According to DFT (PBEsol), LaLuO3 perovskite (+1% biaxially strained (001) film, P21/m structure, pseudo-cubic axes a ≤ b, single-domain fixed-strain response at 0 K) (remark: not checked against measurements) has an out-of-plane dielectric constant between fields of ±1 MV/cm of 27.7, an out-of-plane induced polarization at 1 MV/cm of 2.36 μC/cm² and an out-of-plane Wst at 1 MV/cm of 1.20 J/cm³.

According to transition-state theory on rev-vdW-DF2//r²SCAN+rVV10, the reaction [C2H5O]* + Ru(EtCp)2 → EtCp* + [C2H5O]Ru(EtCp) (Ru(EtCp)2 = bis(ethylcyclopentadienyl)ruthenium) at a full inhibitor layer of ethanol (bound by EtOH → C2H5O* + ½ H2; 4.7 per nm²), less one molecule per cell, on clean Cu(111) (lateral cell area 1.48 nm², under 10 Pa of gas) (remark: not checked against measurements; a lower path may exist; an inhibitor lifts off the surface, over an unknown barrier; from a constrained structure, not a true saddle; with estimated vibrations) has a log10(r_net / s⁻¹) per site at 150 °C, competing reactions neglected of -23.5, a log10(r_net / s⁻¹) per site at 250 °C, competing reactions neglected of -19.1 and a log10(r_net / s⁻¹) per site at 350 °C, competing reactions neglected of -16.1.

According to hybrid DFT (HSE06), the titanium interstitial (Ti_i) in zinc-blende aluminum monophosphide (F-43m) (remark: a lower state may be missing; a further charge may be stable; this method missed its lab check) has a lowest stable defect charge state of 0.00 e.

At the transition-state theory on HSE06-D3(BJ)//r²SCAN+rVV10 level, the ligand transfer F* + NbCl5 → Cl* + NbFCl4, which hands Cl to a top Zn atom (originally bonded to 4 F and 1 O) on fluorinated (10-10) facet of wurtzite-phase ZnO carrying 11.9 F per square nanometre (cell area 1.34 nm²) (remark: r2SCAN+rVV10 missed its lab check on barriers; a higher saddle may lie on the way; a ligand has nearly transferred in the adsorbed state; a lower path may exist; much of the barrier may be the way back from a partly reacted state; the products lie above the transition state; the surface is metastable, as it has a lower form) shows a log10 of the first-order rate constant in s⁻¹ for reaction of the adsorbed reactant at 150 °C of 10.2, a log10 of the first-order rate constant in s⁻¹ for reaction of the adsorbed reactant at 250 °C of 10.7 and a log10 of the first-order rate constant in s⁻¹ for reaction of the adsorbed reactant at 350 °C of 11.0.

At the HSE06 on r²SCAN geometries level, an O atom (bonded to 1 In and 2 Ga at 1.83 to 2.12 Å) in indium gallium oxide (amorphous, 1 In per 2 Ga) (defect-free, melt-quenched sample 1) (remark: such values missed their lab check; a learned potential made the glass) shows a ¹⁷O quadrupole coupling constant (C_Q) of 6.16 MHz.

According to r²SCAN+rVV10, tetragonal (P42/nmc) Hf0.5Zr0.5O2 with Si on 9.38% of the cation sites (stress-free, one quasi-random Zr15Hf14Si3O64 cell) (remark: the tetragonal cell is distorted, and is tetragonal only on average; the cell is held, and may deform if free) has an effective polar phonon frequency of 210 cm⁻¹.

At the HSE06 on r²SCAN geometries level, the (111) intrinsic SF in a zincblende GaAs0.25P0.75 mixed crystal with randomly distributed alloy atoms (solute atoms not allowed to segregate) (remark: the same calculation in r2SCAN missed its lab check) shows an excess energy of the fault per unit area of 38.7 mJ/m².

According to DFT (r2SCAN), Zr on Hf's site next to a vacancy of O in monoclinic HfO2 (P21/c) (on the O site with 4 Hf neighbours at a mean 2.20 Å, net spin 1 μB at charge +1 and 0 μB at charge 0, in a metastable form at charge +1) (remark: the host also self-traps holes; such values missed their lab check) has a FWHM at 0 K of the luminescence from hole capture by a centre of charge 0 of 0.47 eV.

According to r²SCAN with semicore states, a Ga atom (bonded to 4 O at 1.79 to 1.88 Å) in amorphous indium gallium zinc oxide with an atomic ratio of In:Ga:Zn = 2:2:1 (defect-free, melt-quenched sample 3) (remark: such values missed their lab check; a learned potential made the glass) has a C_Q(⁷¹Ga) of -26.6 MHz.

At the transition-state theory on optB88-vdW//r²SCAN+rVV10 (no better than guessing on published processes) level, the initial uptake of MoO2Cl2 after the inhibitor 3-hexyne (100 Pa; a layer with a one-molecule gap in each cell wherever it stays) on clean copper (111) versus OH-terminated amorphous HfO2 (6.7 OH/nm²) (p_precursor = 10 Pa) (remark: r2SCAN+rVV10 missed its lab check on sticking probabilities; first steps on ideal surfaces, not a film's selectivity; one patch of a glass that a learned potential made; the limits are for a further step that takes 1 s or no time; this approach missed its lab check on selectivity; uptake on Cu(111) is rough) shows a log10 uptake-rate ratio, Cu(111) over HfO2, at 250 °C (lower bound) of -5.7, a log10 uptake-rate ratio, Cu(111) over HfO2, at 400 °C (lower bound) of -8.2, a log10 uptake-rate ratio, Cu(111) over HfO2, at 550 °C (lower bound) of -9.6, an upper limit of log10 of the uptake rate on Cu(111) over that on HfO2 at 250 °C of 0.0, an upper limit of log10 of the uptake rate on Cu(111) over that on HfO2 at 400 °C of -0.1 and an upper limit of log10 of the uptake rate on Cu(111) over that on HfO2 at 550 °C of -0.3.

At the ωB97M-V/SMD//B3LYP-D4 level, the first intermediate (IM1) of the aqueous Si(NH2)3-NHBH2 + HF reaction (Si–N cleavage, SiBN cluster model) (3 further explicit waters, etchant at 1 mol/L, associative path; at this point: adduct) shows a Wiberg bond index of the Si–N bond to the leaving group of 0.66, an IAO partial charge of the central Si of 1.78 e, an IAO atomic charge on the departing N atom of -0.93 e and a Wiberg bond order (WBO) of the new silicon–fluorine bond of 0.48.

At the r²SCAN-D4/SMD//B3LYP-D4 level, Si–Ge bond cleavage in Si(OH)3-GeH3 (a cluster model of SiGe) by HF2⁻ in aqueous solution (with 3 extra explicit water molecules and 1 M etchant, via an associative route) (remark: this method missed its lab check; in ωB97M-V/SMD it lies below a neighboring minimum, so is no barrier from that side) shows a Gibbs free energy of TS3 (H transfer) relative to the separated reactants at 25 °C of -5.6 kJ mol⁻¹.

According to r²SCAN+rVV10, SiF4 adsorbed on hydroxylated rutile SnO2(110), with 4.7 terminal OH and 4.7 bridging OH per nm² (coverage 0.78 per nm², intact) has a net Bader charge of the adsorbate of -0.05 e and an adsorption-induced change in vacuum level, ΔE_vac of 0.96 eV.

At the PBEsol on HSE06 geometries level, Pt on Ga's site in wurtzite GaN (P63mc) (charge 0, spin 3/2, about C3v symmetry, nucleus: N with 3 Ga at 1.93 to 1.94 Å and 1 Pt at 2.10 Å, 2.1 Å from the atom with the most spin, mean of 4 alike) shows an a_iso(¹⁴N) of 8.28 MHz, an axial part b of the ¹⁴N hyperfine interaction (A∥ = a_iso + 2b) of 2.96 MHz, a ¹⁴N nuclear quadrupole coupling constant of 1.09 MHz and a ∫(ρ↑ − ρ↓) dV over the atom's Voronoi cell of 0.293 electrons.

At the HSE06 on r²SCAN geometries level, an O atom (bonded to 1 In, 1 Ga and 2 Zn; 2.74 Å from the defect) at interstitial H (charge -1; as H on metal; nearest metals Zn at 1.6 Å, Ga at 1.8 Å, In at 3.0 Å, In at 3.2 Å and Zn at 3.3 Å) in amorphous indium gallium zinc oxide with an atomic ratio of In:Ga:Zn = 2:1:1 (remark: such values missed their lab check; a learned potential made the glass; usually not the lowest form at this charge) shows a ¹⁷O quadrupole coupling constant (C_Q) of 2.49 MHz.

According to LAK with a full core hole on r²SCAN geometries, an O atom (neighbours Ga at 1.91 Å (which has 4 O), Zn at 1.94 Å (3 O), Zn at 2.02 Å (3 O), Zn at 2.21 Å (6 O); 3.03 Å from the defect) at an O vacancy (charge 0; the missing O was bonded to 1 In, 1 Ga and 2 Zn; nearest metals Ga at 1.5 Å, In at 1.9 Å, Zn at 2.2 Å, Zn at 2.5 Å and In at 3.5 Å) in amorphous phase of InGaZnO4 (270 K/ps quench) (broadened by 1 eV, energy scale aligned to the experimental peak of ZnO) (remark: such values missed their lab check; a learned potential made the glass) has an O K-edge absorption onset at a cross section of 0.25 Mb of 532.08 eV, a centroid energy of the O K-edge absorption spectrum between 528 and 548 eV of 538.42 eV, an O K-edge XAS peak position (1st of 3 peaks) of 533.2 eV, an O K-edge absorption peak energy (2nd of 3 peaks) of 535.8 eV and an O K-edge photoabsorption peak location (no. 3 of 3) of 537.6 eV.